Task: estimate the harmonic transition-state theory on r2SCAN+rVV10//rev-vdW-DF2 result for the dissociation of adsorbed HCHO into adsorbed CH2 and O on the Al/Ru-terminated RuAl(110) surface (remark: the same calculation in rev-vdW-DF2 missed its lab check on barriers; the slab's lower magnetic state isn't used).
Answer: 200 °C forward rate constant, log10(k/s⁻¹) 5.6, 300 °C forward rate constant, log10(k/s⁻¹) 6.9, 400 °C forward rate constant, log10(k/s⁻¹) 7.9, 300 °C reverse rate constant per site at unit coverages, log10(k/s⁻¹) -1.2 and reactive sticking coefficient at 300 °C (log10) 0.0

Task: estimate the HSE06 result for near-interfacial C-site Si in the Al2O3/4H-SiC(0001) system (1-O, 3-Si bonded site 0.5 Å into 4H-SiC from interface 2, C face (000-1) against Al2O3) (remark: one site in one model).
Answer: net spin magnetic moment in charge state +2 2 μB, shortest bond length of the Si atom, to O, charge state +2 1.587 angstrom, intrinsic atomic orbital (IAO) partial charge of Si in charge state +2 0.66 e and highest Hirshfeld atomic spin density, on Si, q = +2 0.44 μB

Task: estimate the transition-state theory on RPBE result for a single W adatom on the Cu_0.75Ru_0.25 top layer of Cu(111) (remark: not checked against measurements; the adatom is metastable, as it's lower once it enters or rearranges the surface; the slab's magnetism may be an artefact; the added element's arrangement is assumed; the prefactor is assumed, and may be tenfold off).
Answer: hop frequency per pathway in the easiest direction at 25 °C 1600 s⁻¹, hop frequency per pathway in the easiest direction at 100 °C 170000 s⁻¹, hop frequency per pathway in the easiest direction at 250 °C 3.8e+07 s⁻¹ and hop frequency per pathway in the easiest direction at 400 °C 8e+08 s⁻¹

Q: What does r2SCAN ΔSCF on r2SCAN+rVV10 geometries give for a surface Ga atom (bonded to 3 O, and to Cl of the adsorbate; 0.1 Å below the adsorbate-free surface's top heavy atom; one of 2 alike) beside reacted MoO2Cl2 (split into ClMoO2 (on Ga and O) and Cl (on Ga)) on bare β-Ga2O3(010) (coverage 0.73 per nm²) (remark: its lab check passed, but had no case like this; the surface is metastable, as it has a lower form; other products may be lower)?
A: The ΔBE(Ga 2p3/2) vs. the substrate peak is 0.65 eV, the ΔBE_initial(Ga 2p3/2) vs. substrate peak is 0.74 eV and the final-state contribution to the Ga 2p3/2 core-level shift relative to the substrate peak is -0.09 eV.

Task: estimate the HSE06 ΔSCF on r2SCAN+rVV10 geometries result for a C atom (bonded to 3 F and C; one of 2 alike) of intact adsorbed hexafluoroacetylacetone (enol) on bare anatase-phase TiO2 (101) substrate (adsorbed at a surface density of 0.86 × 10¹⁴ per cm²) (remark: not checked against measurements; at best metastable, as a reacted form is lower).
Answer: ΔBE(C 1s) relative to the C bonded to 3 F and C in gaseous hfacH, average of 2 such atoms -1.32 eV

Q: What does r2SCAN+rVV10 give for a surface Ti atom (bonded to 8 Si, and to Cl of the adsorbate; level with the adsorbate-free surface's top heavy atom; one of 2 alike) beside reacted SiMe2Cl2 (split into C2H6ClSi (on Si and Ti) and Cl (on Ti)) on clean (001)-oriented C54 TiSi2 surface (adsorbed at a surface density of 0.64 × 10¹⁴ per cm²) (remark: the thin slab distorts; the surface is metastable, as it has a lower form; other products may be lower)?
A: The distance from Ti to its nearest bonded Si neighbour is 2.59 angstrom, the Ti-Si bond length (max) is 2.92 angstrom and the d(Ti–Cl_ads) is 2.57 angstrom.

Task: estimate the HSE06 result for a normal Si-O bond close to the Si(001)/Si4O5N2 interface (1.4 Å into the amorphous Si4O5N2 from interface 1, total charge 0, reaction: among the atoms of Si-O + H2, a step that breaks H-H and forms Si-H and O-H) (remark: one path at one site in one model; a more direct path may be much lower; the products have a lower arrangement; not checked against measurements).
Answer: reverse reaction barrier 1.20 eV

Task: estimate the RPBE//r2SCAN+rVV10 result for the reaction Zn(CH3)2(g) → ZnCH3* + CH3* (dissociative adsorption; ZnCH3 goes to the As atom and CH3 to the Ga atom) at two top atoms that face each other across a trough (bare Ga and bare As) on clean GaAs(110) (1.35 nm² cell) (remark: r2SCAN+rVV10 missed its lab check on barriers).
Answer: Ea (relative to the adsorbed state) 0.09 eV, transition-state energy relative to the separated reactants 0.33 eV, activation energy of the reverse reaction 0.30 eV and maximum uphill energy along the reaction pathway, from any state to any later one 0.33 eV

Q: What does HSE06 give for a B–Al defect pair (B_Si–Al_Si) in disilicon dinitride oxide in Cmc2_1, orthorhombic (charge +1, spin 3/2, about C1 symmetry, nucleus: N with 2 Si at 1.77 Å and 1 Al at 1.90 Å, 2.99 Å from the atom with the most spin)?
A: The ¹⁴N principal hyperfine coupling constant (smallest in magnitude) is -4.01 MHz, the ¹⁴N HFC principal value Aii (second largest in magnitude) is -4.18 MHz, the principal ¹⁴N hyperfine coupling constant of largest magnitude is 32.1 MHz and the core polarisation term of the ¹⁴N isotropic HFCC is -11.9 MHz.

Task: estimate the r2SCAN result for N at the Σ9 (114)[1-10] symmetric tilt grain boundary in fcc Ir (interstitial impurity, 0.8 impurity atoms per nm²) (remark: a lower structure may exist).
Answer: nearest-neighbor N-Ir distance (shortest) 2.03 angstrom, Bader-analysis charge state of the nitrogen solute (negative = electrons gained) -0.94 e and expansion normal to the boundary relative to the clean boundary 0.04 angstrom

Task: estimate the rev-vdW-DF2 result for atomic F adsorbed on Si-terminated Mo3Si(110) precovered with 8.9 F per nm² (in-plane cell area 1.35 nm²) (remark: the surface itself rearranges).
Answer: net charge of the adsorbed species by Bader analysis -0.59 e, work-function difference between the surface with and without the adsorbate 0.12 eV and highest harmonic vibrational frequency of the adsorbate 563 cm⁻¹

Q: What does r2SCAN+rVV10 give for a Cl atom (in Cl2Hf; bonded to Hf, and to Hf of the surface; accepting an H bond from O) of the adsorbed product of the step O-H* + O-HfCl3* → (O)2HfCl2* + HCl (earlier: HfCl4 binds at O-H and loses Cl as HCl) on hydroxylated monoclinic HfO2(001) surface (7.6 bridging OH/nm²) (adsorbed at a surface density of 0.95 × 10¹⁴ per cm²) (remark: the product may have lower forms)?
A: The d_Cl-Hf is 2.50 angstrom, the d(Cl–Hf_surf) is 2.77 angstrom, the H···A distance as acceptor A in O–H···A is 2.54 angstrom and the height above the topmost non-hydrogen atom of the adsorbate-free surface is 1.3 angstrom.

Task: estimate the ωB97M-V/SMD//B3LYP-D4 with no outer waters result for the aqueous conversion of [Ga(C2H8N2)3]³⁺ (octahedral, singlet, ligand bound by 6 amine N) to [Ga(C2H8N2)2(C2H9N2)(OH)]³⁺ (octahedral, singlet, ligand bound by 5 amine N, protonated at amine N) (balanced by liquid water; ligand, in any protonation state: ethylenediamine) (remark: not checked against measurements).
Answer: standard Gibbs energy difference (products − reactants) at 25 °C 23.8 kJ mol⁻¹

Task: estimate the HSE06 result for fluorine substituting for oxygen in amorphous gallium zinc oxide with Ga:Zn = 1:1 (avg. of 6 sites, 2 Ga + 1 Zn around the substituted O position) (remark: a learned potential made the glass; not checked against measurements; some of its traps are shallow in r2SCAN, and may ionise in a larger cell).
Answer: (+/−) level's depth below the conduction band minimum -0.16 eV

Q: What does B3LYP-D4/C-PCM give for the intermediate in the aqueous cleavage of the Si-C bond of Si(OH)F2-CH3 (a cluster model of a low-k organosilicate) by water (helped by ethylenediamine) (3 further explicit waters, etchant at 1 mol/L, associative path; at this point: adduct)?
A: The Si(central)–C(leaving) bond length is 1.874 angstrom.

Task: estimate the ωB97X-D3(BJ) result for the protonolysis reaction Ga(CH3)3(g) + HBr(g) → Ga(CH3)2Br(g) + CH4(g).
Answer: ΔSr(T = 298 K, P = 1 bar) -7.8 J/(mol K) and ΔZPE of reaction 12.2 kJ mol⁻¹

Task: estimate the transition-state theory on rev-vdW-DF2//r2SCAN+rVV10 result for the etch step (*Ge)2(*GeH)Ge(OH) + H2O(g) + H2O(g) → (*Ge)(*GeH)Ge(OH)2 + *GeH + H2O(g) (H2O breaking the Ge-Ge back bond, with a second H2O as the proton's relay) on hydrogen-passivated Ge(100)-2×1 surface with one hydrogen atom on each dimer atom (simulation cell of 1.28 nm²) (remark: r2SCAN+rVV10 missed its lab check on barriers).
Answer: base-10 logarithm of the first-order rate constant in s⁻¹ for reaction of the adsorbed reactant at 25 °C -15.8, base-10 logarithm of the first-order rate constant in s⁻¹ for reaction of the adsorbed reactant at 250 °C -4.1 and base-10 logarithm of the first-order rate constant in s⁻¹ for reaction of the adsorbed reactant at 600 °C 2.1

Task: estimate the r2SCAN result for a Zn–Te defect pair (Zn_Si–Te_Si) in silicon (lowest formation energy configuration for each q).
Answer: minimum eigenvalue of the elastic dipole tensor P(q = +1), electron chemical potential at the VBM (positive for a defect that expands the host) 4.4 eV, intermediate principal double-force moment of the defect (elastic dipole, positive = expansive), charge +1, Fermi level at the top of the valence band 10.4 eV and elastic dipole tensor, max. principal value (q = +1, EF at VBM, > 0 for expansion) 11.5 eV

Q: What does HSE06 on r2SCAN+rVV10 geometries give for orthorhombic Pca2_1 ZrO2 with La and Sc on 3.12% and 3.12% of the cation sites and compensating V_O on 1.56% of the O sites (zero external stress, random alloy modelled by one Zr30LaScO63 SQS) (remark: not checked against measurements)?
A: The theoretical energy gap (counting any defect levels) is 4.85 eV.

Task: estimate the r2SCAN result for an O atom (bonded to 2 In, 1 Ga and 1 Zn; 3.43 Å from the defect) at an O vacancy (charge 0; the missing O was bonded to 2 In and 1 Ga; nearest metals In at 1.3 Å, In at 1.8 Å, Ga at 2.9 Å, Zn at 3.3 Å and Zn at 3.5 Å) in non-crystalline In–Ga–Zn oxide with [In]:[Ga]:[Zn] = 1:3:2 (remark: not checked against measurements; a learned potential made the glass; with the core hole its sign may differ).
Answer: ΔEB(O 1s, initial state) with respect to the pristine-film O average 0.09 eV and O 1s binding energy shift without final-state effects, relative to the same atom in the absence of the defect -0.01 eV

Q: What does RPBE-D3//r2SCAN+rVV10 give for atomic N adsorbed on hydroxylated α-Al2O3(1-102), with 4.1 terminal OH and 4.1 bridging OH per nm² (adsorbate surface density 0.82 × 10¹⁸ m⁻²) (remark: not checked against measurements; at best metastable, as a reacted form is lower in r2SCAN+rVV10; a bond of the surface opens)?
A: The energy of adsorption, negative when adsorption is favorable is -1.33 eV and the energy of adsorption from half an isolated N2 molecule is 3.73 eV.

Q: What does r2SCAN give for vacancy-mediated migration of Fe in Ru2Al3 in I4/mmm, tetragonal (substituting for Ru, as a complex with a vacant Ru site) (remark: not checked against measurements)?
A: The Eb(solute–vacancy), with Eb > 0 for attraction is 0.18 eV.

Q: What does r2SCAN give for C interstitial near the nitrided SiO2/4H-SiC interface on the polar faces (5.6 Å into the amorphous SiO2 from interface 2, the C face, (000-1), of 4H-SiC against nitrided SiO2, bonded to 2 O + 1 Si at charge +2, bonded to 1 O + 2 Si at charge -2) (remark: one site in one model; includes a wider rearrangement of the stack; its rebonding leaves an atom further out short of a bond; involves a charge that breaks a bond of the interface's own; the defect moves or rebonds away from this site; not converged with the cell's size; the same calculation in HSE06 missed its lab check)?
A: The (0/-1) charge transition level above the VBM of 4H-SiC is 1.93 eV and the (-1/-2) charge transition level above the VBM of 4H-SiC is 2.56 eV.

Q: What does r2SCAN+rVV10 give for monoclinic (P21/c) HfO2 with Y on 6.25% of the cation sites and V on 6.25% of the cation sites (stress-free, one quasi-random Hf28Y2V2O64 cell)?
A: The theoretical density is 9.488 g/cc and the effective polar phonon wavenumber is 326 cm⁻¹.